Computed values

crystal; symmetry; system; method; remark; calculated band gap [eV]; expt.
AlIn5Sb6; P31m; -; HSE06 hybrid DFT; -; 0.58; -
GeFBr; C2/m; -; HSE06 hybrid DFT; -; 3.58; -
Al2SeSCl2; Pm; +2.4% uniaxial strain along [010]; MN12-SX; -; 4.67; -
Ag1 Au1 Fe4 Y6; I4/mmm; -; PBEsol+DMFT; -; 0.00; -
O3 Sn1 Ta1; C2; +0.8% biaxial strain in the (100) plane; r2SCAN+rVV10; -; 0.00; -
Cr1 F5 Mg1; C2/c; spins parallel; DFT-LDA; -; 1.06; -
Ti2NbSe3Te3; P3m1; on the lattice of Hf2NbSe3Te3; HSE06 hybrid DFT; -; 0.00; -
Hf1 Mo1 Se4; P-3m1; -; HSE06 hybrid DFT; -; 0.00; -
Ag4 In3; I4/mmm; at 20 GPa; r2SCAN meta-GGA; -; 0.00; -
Al1 Mn3 Ta2; P4/mmm; -3.6% biaxial strain in the (110) plane; HSE06 hybrid DFT; -; 0.00; -
F3 In2; C2/m; -; evGW@r2SCAN; -; 2.99; -
V1 W3 Zr2; P4/mmm; -; rev-vdW-DF2; -; 0.00; -
Rb1 Ru1 S2; C2/c; at 3 GPa; HSE06 hybrid DFT; -; 0.00; -
Na2 Se5; C2/m; -; evGW0@r2SCAN; -; 1.39; -
Bi2 Pb7; P-31m; -1.6% biaxial strain in the (0001) plane; DFT (PBEsol); -; 0.00; -
C1 F1 N1; Pmmn; -; DFT-LDA; doubtful: it relaxed to a cell whose proportions differ from the given one's by over 8%; 5.99; -
C18H4F4N4S4; P-1; -; HISS; -; 2.25; -
C1 Si1; P3m1; +2% uniaxial strain along [1-100]; HSE06 hybrid DFT; -; 2.53; unstrained C1 Si1 (phase not stated): band gap = 2.86 eV (indirect)
Ir1 W1; Cmmm; +1.5% shear strain between [001] and [100]; r2SCAN meta-GGA; -; 0.00; -
Ag2 Cd1 Sn1 Te4; I-42m; -; HSE06 hybrid DFT; -; 0.57; -
AtIBr2; Cmc21; -; HSE06+D3; doubtful: it relaxed to a cell whose proportions differ from the given one's by over 8%; 2.57; -
Cl6 Li2 Te1; P-31m; +3% uniaxial strain along [1-100]; DSH; -; 4.48; -
α-NbO2; I41/a; +1% biaxial strain in the (001) plane, other dimensions held; optB86b-vdW; -; 0.35; unstrained NbO2 (I41/a): band gap = 0.88 eV
CdGaAsSe; R3m; on the lattice of CdGaSbSe; M06-SX; -; 0.29; -